First-principles data

## NiRh6Al5 (Cmmm)
r2SCAN meta-GGA results
net magnetic moment μ: 0.00 μB/atom

## Fe4MnO10Sr5 (Fmmm, #69)
r2SCAN+U results
net magnetic moment μ: 0.20 μB/atom

## HfSi2Y2 (P4/mbm, #127)
r2SCAN meta-GGA results
net magnetic moment μ: 0.28 μB/atom

## Ca4EuO(BO3)3 (Cm)
r2SCAN meta-GGA results
net magnetic moment μ: 0.33 μB/atom

## Cu2ZnTeO6 (C2/c)
r2SCAN+U results
net magnetic moment μ: 0.00 μB/atom

## PdZnZr2 (P4/mmm, #123)
r2SCAN meta-GGA results
net magnetic moment μ: 0.00 μB/atom

## AlV3Zr2 (R-3m, #166)
r2SCAN meta-GGA results
net magnetic moment μ: 0.00 μB/atom

## Au3NiTi8 (P4/mmm, #123)
r2SCAN meta-GGA results
net magnetic moment μ: 0.00 μB/atom

## ordered TiMnRhGa0.5Al0.5 (P-4m2, #115)
r2SCAN meta-GGA results
net magnetic moment μ: 0.00 μB/atom

## O16Rh3Sr8Ti (I-42m, #121)
r2SCAN meta-GGA results
net magnetic moment μ: 0.11 μB/atom

## Na2AuTeI6 (P1)
r2SCAN+rVV10 results
net magnetic moment μ: 0.00 μB/atom

## MnNi3Te8 (C2/m, #12)
r2SCAN+rVV10 results
net magnetic moment μ: 0.00 μB/atom

## Ag3Br2F6In (C2/m, #12)
r2SCAN meta-GGA results
net magnetic moment μ: 0.00 μB/atom

## Hf2VZn (P4/mmm, #123)
r2SCAN meta-GGA results
net magnetic moment μ: 0.00 μB/atom

## CsLiFe2Cl6 (P1)
r2SCAN+U+rVV10 results
net magnetic moment μ: 0.00 μB/atom

## AlFePt (Cmcm, #63)
r2SCAN meta-GGA results
net magnetic moment μ: 0.96 μB/atom

## Ca2CrWO6 (P-1)
r2SCAN+U results
net magnetic moment μ: 0.00 μB/atom

## Ge2ScY2 (Immm, #71)
r2SCAN meta-GGA results
net magnetic moment μ: 0.00 μB/atom

## Ag5Ca3F12 (P-62m, #189)
r2SCAN meta-GGA results
net magnetic moment μ: 0.05 μB/atom

## Ba2YPoO6 (R-3)
r2SCAN meta-GGA results
net magnetic moment μ: 0.07 μB/atom

## Ce3Ni4Si4 (Immm, #71)
r2SCAN meta-GGA results
net magnetic moment μ: 0.00 μB/atom

## Hg2MoF5 (C2/m)
r2SCAN+U results
net magnetic moment μ: 0.00 μB/atom

## LiN4RuSr2 (P2_1/m, #11)
r2SCAN meta-GGA results
net magnetic moment μ: 0.00 μB/atom

## Ca8Ga2In (C2/m, #12)
r2SCAN meta-GGA results
net magnetic moment μ: 0.07 μB/atom